DFT results

a regular Si-N bond in the near-interface region between nitrided SiO2 and the polar faces of 4H-SiC (0.3 Å into the amorphous SiO2 from interface 1, the Si face, (0001), of 4H-SiC against nitrided SiO2, total charge 0, reaction: Si-N + HF → Si-F + H-N) was studied in RPBE (remark: one path at one site in one model; an end point may not be fully relaxed; more than one step, with one saddle converged; not checked against measurements), where its ΔE_TS vs. neutral site + HF(g) equals 2.31 eV.
Within HISS, V_O near the a-Al2O3/a-SiO2 interface (6.1 Å into the amorphous SiO2 from interface 1, total charge 0, reaction: among the atoms of Si-Si + HF, a step that breaks F-H and forms Si-H and Si-F) (remark: one path at one site in one model; a more direct path may be much lower; may include a change elsewhere in the stack; not checked against measurements) is found to have a ΔE_TS vs. neutral site + HF(g) of -0.05 eV.
a regular As-As bond near the interface of Al2O3 on As-terminated In0.5Ga0.5As(001) (1.2 Å into the In0.5Ga0.5As from interface 2, the lower As-terminated (001) face of In0.5Ga0.5As against Al2O3, total charge 0, reaction: among the atoms of As-As + HF, a step that breaks As-H, As-As and Al-F and forms As-As, As-H, Al-O, Al-F, O-Al and Al-F) was studied in HSE (remark: one path at one site in one model; a more direct path may be much lower; not checked against measurements), where its ΔE_TS vs. neutral site + HF(g) equals 0.48 eV.